Crystal & Case & observed & Method & Remark & Result \\
\hline
Cu (111)/Sc2O3 (110) & - & - & r²SCAN+rVV10 with HSE06 band edges & - & n-SBH 2.47 eV \\
P-4m2 InGaSb2 (112) [zincblende (110)] covered by Fm-3m HfO2 (110) & - & - & r²SCAN+rVV10 with HSE06 band edges & - & valence band offset of HfO2 with respect to InGaSb2 -3.42 eV; conduction band offset of HfO2 with respect to InGaSb2 1.90 eV \\
P-4m2 HgCdTe2(100) [zincblende (110)] on I-42d CuInS2(110) & - & - & r²SCAN+rVV10 & - & separation work 0.42 J m-2; shortest interatomic distance across the interface 2.60 Å; interface dipole potential -0.60 eV \\
TaB2 on InGaAs2(001) & - & - & DFT (r2SCAN) & - & interface energy E_int 1.28 J m-2 \\
Pm-3m NbRh3(110) on P63/mcm Zr5Ge3(10-10) & - & - & r²SCAN+rVV10 & - & separation work 4.95 J m-2; shortest interatomic distance across the interface 2.47 Å; junction contact potential 0.79 eV \\
AuPb2 on GaN(0001) & - & - & DFT (r2SCAN) & - & interface energy E_int 1.44 J m-2 \\
amorphous SiO2/largely crystalline HfO2 with an oxide layer of 50% La and 50% Sr & - & - & r²SCAN with HSE06's opening & a learned potential made the glass & calculated Eg(slab) 4.798 eV \\
P4_2/nmc HfO2 (101) contacted by Pnma PtSi (100) & - & - & r²SCAN+rVV10 with HSE06 band edges & this method failed a lab check: a barrier's change between two metals on one substrate & n-SBH 2.27 eV; p-SBH 4.03 eV \\
2D heterostructure MoxW1−xTe2 (x = 0.25)/MoTe2 & - & - & HSE06 with r²SCAN's spin-orbit shift & - & calculated energy gap of MoTe2 1.367 eV; calculated energy gap of Mo0.25W0.75Te2 1.223 eV \\
SrSnO3–CaZrxHf1−xO3 (x = 0.75) heterointerface, (001) orientation, at the in-plane lattice constant of PbHf0.5Ti0.5O3 & - & - & a dielectric-dependent hybrid+SOC & - & valence band offset of SrSnO3 with respect to CaZr0.75Hf0.25O3 -0.222 eV; calculated energy gap of SrSnO3 4.383 eV; calculated energy gap of CaZr0.75Hf0.25O3 6.223 eV \\
P4/mmm NbIr (101)/Fm-3m CdO (100) interface & - & - & r²SCAN+rVV10 & - & shortest interatomic distance across the interface 1.89 Å; interface dipole potential 0.73 eV \\
F-43m CdS (110)/P-4m2 InGaAs2 (112) [zincblende (110)] interface, fit 2 & - & - & r²SCAN+rVV10 & - & separation work 1.30 J m-2; shortest interatomic distance across the interface 2.36 Å; interface dipole energy 0.18 eV \\
largely disordered Mo3La/HfSiO4, with 2 O/nm² at the interface & - & - & DFT (r2SCAN) & a learned potential made the glass & separated-electrode WF 2.802 eV; rigid work of separation 3.567 J m-2 \\
P63/mmc Pm(0001) on P63/mmc InGaO3(0001) & - & - & r²SCAN+rVV10 with HSE06 band edges & this method failed a lab check: a barrier's change between two metals on one substrate; 4f levels left out & n-SBH -0.47 eV; p-SBH 3.77 eV \\
P-3m1 Sm2O2Se (01-11) covered by P2_1/c ZnAs2 (100) & - & - & r²SCAN+rVV10 with HSE06 band edges & 4f levels left out & valence band offset of ZnAs2 with respect to Sm2O2Se 1.29 eV; conduction band offset of ZnAs2 with respect to Sm2O2Se -0.81 eV \\
ScCu2Ga in contact with 4H-SiC (0001) & - & - & DFT (r2SCAN) & - & interface energy E_int 1.11 J m-2 \\
Al3Sb/HfSiO4 & - & - & DFT (r2SCAN) & a learned potential made the glass & separated-electrode WF 4.315 eV; rigid work of separation 1.126 J m-2 \\
Fe (110)/GaN (10−10) & - & Fe on GaN: Schottky barrier for electrons 0.85 eV (n-type, chemically cleaned, air-exposed, I-V) & r²SCAN+rVV10 with HSE06 band edges & - & n-SBH 1.12 eV \\
P2_1/c MoO2 (010)/Pnma YScO3 (110) interface & - & - & r²SCAN+rVV10 & this method failed a lab check: work of separation & separation work 2.40 J m-2 \\
InAs1−xPx (x = 0.8125)–InP heterointerface, (001) orientation, at the in-plane lattice constant of GaP0.3125Sb0.6875 & - & - & HSE06+SOC & - & conduction band offset of InP with respect to InAs0.1875P0.8125 0.084 eV; valence band offset of InAs0.1875P0.8125 with respect to InP 0.115 eV; calculated energy gap of InAs0.1875P0.8125 1.163 eV; calculated energy gap of InP 1.362 eV \\
crystalline HfWN2 on amorphous HfSiO4 & - & - & r²SCAN with HSE06 band edges & a learned potential made the glass; doubtful & p-SBH 3.901 eV \\
F-43m ZnSe (110) covered by I4_1/amd Mg2NF (001) & - & - & r²SCAN+rVV10 with HSE06 band edges & - & valence band offset of Mg2NF with respect to ZnSe 0.36 eV; conduction band offset of Mg2NF with respect to ZnSe 1.69 eV \\
F-43m TiPtGe(100) on Fm-3m NaBr(100) & - & - & r²SCAN+rVV10 & - & separation work 0.81 J m-2; shortest interatomic distance across the interface 2.89 Å; interface dipole potential 1.90 eV \\
F-43m GaP(111)A on F-43m GaAs(111)B, fit 4 & - & - & r²SCAN+rVV10 with HSE06 band edges & not checked against measurements & valence band offset of GaP with respect to GaAs -0.51 eV; conduction band offset of GaP with respect to GaAs 0.39 eV \\
Pmc2_1 ScAlN2 (110) [wurtzite (10-10)] covered by I222 Ag2BaSnS4 (001) & - & - & r²SCAN+rVV10 with HSE06 band edges & - & valence band offset of Ag2BaSnS4 with respect to ScAlN2 1.02 eV; conduction band offset of Ag2BaSnS4 with respect to ScAlN2 -1.87 eV \\
P-6m2 WN (0001)/Pm-3m Ca3SnO (110) interface & - & - & r²SCAN+rVV10 & this method failed a lab check: work of separation & separation work 3.31 J m-2 \\
Sn (100)/BaO-terminated BaZrO3 (001) & - & - & r²SCAN+rVV10 & - & equilibrium interface separation deq 2.89 Å \\
I4/mmm ZrAl3(101) on R3m BaTiO3(11-20) & - & - & r²SCAN+rVV10 & this method failed a lab check: work of separation & separation work 1.68 J m-2 \\
Zr_Mo at the Mo(110)/4H-SiC(0001) interface & 1.22×10¹⁴ per cm² & - & DFT (r2SCAN) & the cell has a built-in field; an idealized interface; this method failed its lab check on Si and Ge & electron barrier height 1.72 eV; Schottky barrier height for holes 0.88 eV \\
IrGe on AlN(0001) & - & - & DFT (r2SCAN) & - & interface energy E_int 2.13 J m-2 \\
B_Si substitutional impurity at the CoSi(001)∥Si(001) interface & 1.35×10¹⁴ per cm² & - & hybrid DFT (HSE06) & the contact is strongly strained; the reference site may not be converged; an idealized interface; the same calculation in r2SCAN failed its lab check & interfacial segregation energy (Si bulk reference) -0.94 eV; segregation energy from bulk CoSi -1.33 eV; partition energy ΔE_part (CoSi − Si) 0.40 eV \\
amorphous Al0.7Sm0.3O1.5 on SiGe & - & - & dielectric-dependent PBE0 & a learned potential made the glass; this method failed its lab check; 4f levels left out & calculated insulator band gap 6.583 eV \\